Crystal & Case & Method & Remark & Result \\
\hline
acetic acid adsorbed on α-cristobalite SiO2(101) with 4.9 Cl per nm² & molecular adsorbate, areal density 0.61 nm⁻² & r2SCAN+rVV10 & - & shortest H-bond distance r(H···Cl), adsorbate O-H donor 2.51 Å; largest change in C-O bond length on adsorption -0.012 Å; largest change in O-H bond length on adsorption 0.004 Å; largest change in C–C bond distance upon adsorption -0.002 Å \\
acetic acid adsorbed on Si(111), with one F on each top Si atom & molecular adsorbate, areal density 0.87 nm⁻² & r2SCAN+rVV10 & an idealized termination & shortest H-bond distance r(H···F), adsorbate O-H donor 1.83 Å; largest change in C-O bond length on adsorption -0.032 Å; largest change in C–C bond distance upon adsorption -0.009 Å; largest change in O-H bond length on adsorption 0.007 Å \\
dicobalt hexacarbonyl tert-butylacetylene adsorbed on Ge(100)-(2×1), with one OH and one H on each dimer, and every OH on the same side of the row & molecular adsorbate, areal density 0.78 nm⁻² & r2SCAN+rVV10 & - & shortest hydrogen bond donated by surface O-H groups, H···O distance 2.03 Å; largest change in Co-C bond length on adsorption 0.010 Å \\